Simulation summary

With DFT-PBEsol, we obtain for tetragonal PtS (-4.5% biaxial strain in the (100) plane) (remark: without LO-TO splitting) a highest optical phonon frequency at Γ of 534 1/cm.
Calculations on Al2 Fe3 Sn1 (No. 123) (on the lattice of Fe3GaAl2) with DFT-r2SCAN (remark: doubtful: it relaxed to a cell whose proportions differ from the given one's by over 8%; without LO-TO splitting) yield a highest optical phonon frequency at Γ of 418 1/cm.